{"compound": "amorphous Al₂O₃ with 7.2×10¹⁴ OH/cm²", "system": "Mo(CO)6 adsorbed on a full inhibitor layer of benzenethiol (bound by PhSH + OH* → C6H5S* + H2O; 2.7 per nm²), slab cell with a surface area of 1.11 nm²", "method": "transition-state theory on r2SCAN+rVV10", "remark": "not checked against measurements; one patch of a glass that a learned potential made; the slab has a lower form; with estimated vibrations", "Arrhenius activation energy of molecular desorption (250 °C) [eV]": 0.76, "log10 of the prefactor of molecular desorption in s⁻¹ (250 °C)": 16.4, "log10 of the rate constant of molecular desorption in s⁻¹ (150 °C)": 7.4, "log10 of the rate constant of molecular desorption in s⁻¹ (250 °C)": 9.1, "log10 of the rate constant of molecular desorption in s⁻¹ (350 °C)": 10.3}
{"compound": "the hcp Ru(0001) / Nb-terminated A15 Nb3Al(001) junction", "system": "listed from the bottom up, matched at 17:4 surface cells, strained by up to 1.6%, each crystal's close-packed rows turned from the last one's by 7°", "method": "r2SCAN", "remark": "this method missed its lab check; an idealized interface; it has moments that may be an artifact", "work of adhesion (between the lower Ru and the upper Nb3Al) [J/m²]": 5.34}
{"compound": "S on the Ni site at the Σ3 (112)[1-10] symmetric tilt grain boundary of CsCl-type NiAl", "system": "2.49 at/nm² of solute", "method": "LAK + Landauer transport", "remark": "the same calculation in r2SCAN missed its lab check on pure metals' clean boundaries; may not be converged", "specific resistance added to the clean boundary's [fΩ m²]": 0.532, "specific resistance [fΩ m²]": 0.838, "mean electron reflection probability [%]": 46.7, "Landauer conductance per area [×10¹⁵ S/m²]": 0.5569}
{"compound": "reaction Rh(C2H4)2Cp(g) + 9 NH3(g) → Rh(s) + 9 HCN(g) + 31/2 H2(g)", "method": "CCSD(T) with measured sublimation enthalpies", "reaction enthalpy at 298 K [eV]": 14.28}
{"compound": "α-silicon nitride", "space_group": "P31c", "system": "K interstitial defect", "method": "HSE06", "remark": "the carriers may be the host's own; a lower state may be missing; a further charge may be stable; this method missed its lab check", "only stable charge [e]": 1}
{"compound": "CH₂-bridged OSG (SiCOH) with CH₂ at 25% of the bridging sites (modeled as Si₃₂C₁₆O₄₈H₃₂)", "system": "reaction Si-O + NH3 → Si-NH2 + H-O of one molecule with one Si-O bond, pre-reaction complex at a representative 1.62 Å Si–O bond, attacked Si coordinated by 4 O, leaving O by 2 Si at 136° to that bond", "method": "r2SCAN+rVV10", "remark": "the glass is a bond-switching model", "distance from the attacked Si to the leaving O [Å]": 1.63, "distance from the attacked Si to the molecule's N [Å]": 3.40, "distance from the molecule's N to the transferred H [Å]": 1.02, "distance from the leaving O to the transferred H [Å]": 3.56}
{"compound": "gaseous MoClBr2⁻", "system": "quintet, anion of: dibromochloromolybdenum", "method": "ωB97X-D3(BJ)", "harmonic wavenumber (mode 1 of 6 in ascending order) [cm-1]": 17, "harmonic wavenumber (mode 2 of 6 in ascending order) [cm-1]": 66, "harmonic wavenumber (mode 3 of 6 in ascending order) [cm-1]": 77, "harmonic wavenumber (mode 4 of 6 in ascending order) [cm-1]": 214, "harmonic wavenumber (mode 5 of 6 in ascending order) [cm-1]": 265, "harmonic wavenumber (mode 6 of 6 in ascending order) [cm-1]": 324}
{"compound": "otherwise clean Si(001)-2×1 with one Ga atom occupying the closest equivalent top site that is not bonded to the site", "system": "reaction H* + H* → H2(g) (recombinative desorption) at neighbouring atoms of two dimers in one row (Si-H and Si-H), lateral cell area of 2.36 nm²", "method": "transition-state theory on r2SCAN+rVV10", "remark": "this method missed its lab check on barriers; a bare dimer is flat rather than buckled in some state", "log10 of the rate constant of crossing the barrier in s⁻¹ (400 °C)": -2.3, "log10 of the rate constant of crossing the barrier in s⁻¹ (600 °C)": 1.5, "log10 of the rate constant of crossing the barrier in s⁻¹ (800 °C)": 3.9, "log10 of the rate constant of crossing the barrier in s⁻¹ (1000 °C)": 5.5}
{"compound": "wurtzite AlN", "space_group": "P63mc", "system": "C on N's site next to interstitial H, charge +1, spin 1/2, about Cs symmetry, nucleus: N with 4 Al at 1.87 to 1.90 Å, 3.03 Å from the atom with the most spin, mean of 2 alike", "method": "DD-PBE0 on HSE06 geometries", "isotropic ¹⁴N hyperfine coupling a [MHz]": 3.80, "axial ¹⁴N hyperfine coupling b (A∥ = a + 2b) [MHz]": 2.94, "quadrupole coupling eQVzz/h of ¹⁴N [MHz]": 0.24, "net spin on the atom (in its Voronoi cell) [electrons]": 0.052}
{"compound": "an N vacancy near the interface of Si3N4 on the polar faces of GaN", "system": "1.4 Å into the amorphous Si3N4 from interface 2, the N face, (000-1), of GaN against Si3N4, at a site bonded to 3 Si", "method": "HSE06", "remark": "one site in one model", "net spin moment (charge state 0) [μB]": 1, "shortest distance across the vacancy, Si-Si (charge state 0) [Å]": 2.38, "largest Hirshfeld spin of one atom, on Si (charge state 0) [μB]": 0.46}
{"compound": "CoCp2 adsorbed on Al/Co-terminated CoAl(110)", "method": "detailed balance with unit sticking on rev-vdW-DF2", "remark": "this method missed its lab check on binding energies; the program warned about an electronic state", "log10 of the desorption rate constant in s⁻¹ (200 °C)": 4.2, "log10 of the desorption rate constant in s⁻¹ (300 °C)": 6.7, "log10 of the desorption rate constant in s⁻¹ (400 °C)": 8.4}
{"compound": "three-step thermal ALD of ruthenium on the Ru(0001) surface with a Ru(C₆H₆)(1,3-CHD)–O₂–CH₃OH pulse sequence", "system": "doses: 10 Pa for 2 s then 100 Pa for 10 s then 100 Pa for 10 s, with 5 s purges, chd: 1,3-cyclohexadiene", "method": "a mean-field microkinetic model on r2SCAN+rVV10//rev-vdW-DF2 (worse than guessing on published processes)", "remark": "this model missed its lab check; the model has no sink for the precursor's carbon, so any that stays limits growth; unlimited, CVD-like growth from an endless supply of gas, with solid C favoured", "net Ru growth per cycle (200 °C) [atoms/nm²]": 79}
{"compound": "vapor-phase elimination of atomic Cl from IrCl₄ to give IrCl₃", "method": "B2GP-PLYP-D3(BJ)//ωB97X-D3(BJ)", "remark": "not checked against measurements", "bond dissociation energy at 0 K [eV]": 2.26}
{"compound": "gas-phase dissociative electron attachment e⁻ + WMe4 → WMe3⁻ + CH3", "method": "B2GP-PLYP-D3(BJ)//ωB97X-D3(BJ)", "remark": "not checked against measurements", "thermochemical threshold energy at 0 K [eV]": 2.84}
{"compound": "CH₃O* → CH₃* + O* on Al/Sc-terminated Al₃Sc(111)", "method": "rev-vdW-DF2", "remark": "this method missed its lab check", "activation barrier from the adsorbed reactant [eV]": 1.03}
{"compound": "amorphous phase of In-Ga-Zn-O with 4:2:3 cation stoichiometry", "system": "In atom (bonded to 6 O; 3.69 Å from the defect) at an O vacancy holding one H (charge -1; as H on metal; the missing O was bonded to 1 In, 1 Ga and 2 Zn; nearest metals Zn at 1.6 Å, In at 2.0 Å, In at 2.2 Å, Zn at 2.3 Å and Ga at 3.0 Å)", "method": "HSE06 on r2SCAN geometries", "remark": "such values missed their lab check, which had only other elements; a learned potential made the glass; it may ionize in a larger cell; metals trap two of the electrons, and in HSE06 such forms are almost never as stable as charge +1; the sign means little, as η is near 1", "quadrupole coupling C_Q of ¹¹⁵In [MHz]": 108}
{"compound": "Al_Si substitutional defect at the coincidence interface formed by the Si-terminated (111) surfaces of CoSi₂ and zinc-blende SiC", "system": "one impurity atom per 1.10 nm², near-coincidence match of 9:13 surface cells, in-plane rotation 13.9°, misfit accommodated by straining SiC 1.5% and 1.5%", "method": "RPBE", "remark": "the same calculation in r2SCAN missed its lab check; an idealized interface, with no sites tried inside the SiC", "Rice-Wang change in the work of separation per solute atom (negative if embrittling) (solute on the CoSi2 fracture surface) [eV]": 0.25}
{"compound": "gaseous MoH2F2⁺", "system": "doublet, rearranged, cation of: difluorodihydridomolybdenum", "method": "ωB97X-D3(BJ)", "zero-point energy [eV]": 0.536, "lowest harmonic wavenumber [cm-1]": 166, "highest harmonic wavenumber [cm-1]": 2620}
{"compound": "Al₂SrGe₂", "space_group": "P-3m1", "system": "structure optimized with r2SCAN", "method": "r2SCAN with spin–orbit coupling", "remark": "its Fermi surface is small, so slight doping could change this greatly; it has a gap, or nearly one, in some functional, so may be no metal", "product ρλ of resistivity and mean free path (constant mean free path, along a) [×10⁻¹⁶ Ω m²]": 202, "product ρλ of resistivity and mean free path (constant mean free path, along c) [×10⁻¹⁶ Ω m²]": 546, "product ρλ of resistivity and mean free path (constant mean free path, from the conductivity's mean over directions) [×10⁻¹⁶ Ω m²]": 256}
{"compound": "La-substituted polar orthorhombic HfO₂ with La on 6.25% of cation sites and 1.56% of the O sites vacant to compensate it", "system": "(111) film, -2% biaxial strain, one Hf₃₀La₂O₆₃ SQS", "method": "r2SCAN", "remark": "not checked against measurements", "mean static permittivity (at fixed strain)": 21.9, "static permittivity normal to the film (at fixed strain)": 24.2, "mean optical permittivity": 4.68, "static permittivity along the long axis a (at fixed strain)": 19.7, "static permittivity along b (at fixed strain)": 22.8, "static permittivity along the polar axis c (at fixed strain)": 23.3}
{"compound": "non-crystalline In-Ga oxide of metal composition In:Ga = 2:1", "system": "nearest metal to an H on metal at an O vacancy holding one H (charge +1)", "method": "LAK ΔSCF on r2SCAN geometries", "remark": "not checked against measurements; a learned potential made the glass; some sites include a lasting rearrangement of the glass", "scatter (1σ) of the core-level In 3d binding-energy shift (over 4 sites where that is In) [eV]": 0.31}
{"compound": "gaseous TiH2F", "system": "name: fluorodihydridotitanium", "method": "r2SCAN-D4//ωB97X-D3(BJ)", "remark": "not checked against measurements; an electronic state is unsure", "anion vertical detachment energy [eV]": 1.36}
{"compound": "iridium", "system": "Li at a substitutional site", "method": "PBEsol", "remark": "this method missed its lab check", "relaxation volume [Å³]": -2.6, "slope of the formation energy with tensile biaxial strain in the (111) plane [meV/%]": 94, "slope of the formation energy with tensile strain under uniaxial stress along [100] [meV/%]": 27}
{"compound": "non-crystalline In-Zn oxide of metal composition In:Zn = 1:3", "system": "O atom (bonded to 1 In and 3 Zn at 1.93 to 2.16 Å), defect-free, melt-quenched sample 2", "method": "HSE06 on r2SCAN geometries", "remark": "such values missed their lab check; a learned potential made the glass", "quadrupole coupling C_Q of ¹⁷O [MHz]": -1.91}